| Crystal | Symmetry | Method | Interband imaginary permittivity ε″ at 3 eV | Interband imaginary permittivity ε″ at 5 eV |
|---|---|---|---|---|
| HoNiSb2 | P4/nmm | r2SCAN | 11 | 8.7 |